N3Sc2Y (No. 164), -0.8% equibiaxial strain in (0001) | MACE-MPA-0+D3(BJ) (machine-learned potential) | energy difference ΔE with respect to the unstrained lattice: 2.129 meV atom⁻¹ | average in-plane stress (tensile positive): -3.499 GPa
CuMg2 (No. 70), -2% strain applied along the [010] axis | EAM (force field) (remark: doubtful: it relaxed to a cell whose proportions differ from the given one's by over 8%) | energy difference ΔE with respect to the unstrained lattice: 1.336 meV atom⁻¹ | σ (uniaxial, tension positive): -1.106 GPa